DFT results

Calculations on trigonal Zr2O (P-3m1) with r²SCAN yield a magnetic moment per atom of 0.00 Bohr magnetons per atom.
With r²SCAN, we obtain for tetragonal Al2PtRu (P4/mmm) an E_f of -1.01 eV per atom.
With Boltzmann equation in r2SCAN, we obtain for rhombohedral MgSiF6 (R-3) (temperature: 300) a κ_l,avg at room temperature (r²SCAN) of 7.6 W/m·K, a κ_lat along the lowest-conductivity axis (T = 300 K, BTE, r²SCAN) of 6.66 W/m·K, a κ_L,max/κ_L,min at room temperature (r2SCAN, BTE) of 1.42, a mean relative phonon linewidth at room temperature (BTE, r2SCAN) of 1.46 % and a fraction of the phonon thermal conductivity carried by interband tunneling at room temperature (r2SCAN BTE) of 3.35 %.
Calculations on rhombohedral AlYH6 (R-3m) with r2SCAN+rVV10 yield a shear modulus μ of 57 GPa and a modulus of elasticity of 139 GPa.
Calculations on the (0001) rhombohedral Al3Mg3B10O surface (R3m) with r²SCAN yield a γ_surf of 1.89 J m-2.
Calculations on rhombohedral Al4Si (R-3m) with r2SCAN, from the Fermi surface yield an average plasma frequency of 11.09 eV.
With r²SCAN, we obtain for the (2 0 1) orthorhombic Au3Ag2Rb surface (Cmmm) a γ_surf of 0.66 J m-2.
Calculations on orthorhombic LiSiAsTe (Pca2_1) with r²SCAN yield a crystallographic density D_x of 3.92 g/cm^3, an energy above the lowest-energy combination of other phases of 46 meV/atom and a cohesive energy of the solid of 3.33 eV per atom.
Calculations on hexagonal Ni2Te (P6_3/mmc) with G0W0 from r2SCAN yield a τ_e at 2 eV (G₀W₀) of 5.4 fs, a G0W0 electron inelastic mean free path at 2 eV of 3.9 nm, a G0W0 electron inelastic mean free path at 5 eV of 1.7 nm, a τ_h at 2 eV (G₀W₀) of 2.2 fs and a G0W0 hole inelastic mean free path at 2 eV of 0.3 nm.
Calculations on triclinic NOPF6 (P-1) with BSE on r2SCAN yield a linear dichroism at the O 1s absorption edge of 15.57 Mb and a BSE core-exciton binding energy of the first O K-edge peak of 8.0 eV.
With r²SCAN, we obtain for the (0 1 1) monoclinic WSr3O6 surface (P2_1/c) a γ_surf of 1.08 J m-2.
Calculations on rhombohedral ordered NaSn0.5Ge0.5Br3 (R3) with r2SCAN+rVV10 yield a calculated minimum direct band gap of 2.74 eV.